DFT results

compound	case	functional	remark	result
interstitial O close to the interfaces between SiO2 and both polar basal faces of 4H-SiC (model 3)	5.6 Å deep on the 4H-SiC side of interface 1, Si-face 4H-SiC(0001)/SiO2, 1 C + 2 Si bonds at q = +2, 4 Si bonds at q = -2	HSE06	one site in one model; its depth differs with its charge; this method missed its lab check; includes rebonding	fixed-geometry +1 → 0 level above the valence-band edge of 4H-SiC 2.07 eV; Franck-Condon shift in the final state of the +1 → 0 charge transition 1.79 eV; configuration coordinate displacement ΔQ for the +1/0 transition 8.3 amu^½ Å
Si vacancy near the interface of Al2O3 on the (0001) face of 4H-SiC	Si-terminated (0001) 4H-SiC/Al2O3 interface 1, site 5.9 Å from it on the 4H-SiC side, bonded to 4 C	HSE06	one site in one model; one charge is only metastable; this method missed its lab check	fixed-geometry -3 → -4 level above the valence-band edge of 4H-SiC 3.58 eV; Franck-Condon shift in the final state of the -3 → -4 charge transition 0.41 eV; fixed-geometry -4 → -3 level above the valence-band edge of 4H-SiC 2.78 eV; Franck-Condon shift in the final state of the -4 → -3 charge transition 0.39 eV; configuration coordinate displacement ΔQ for the -3/-4 transition 0.9 amu^½ Å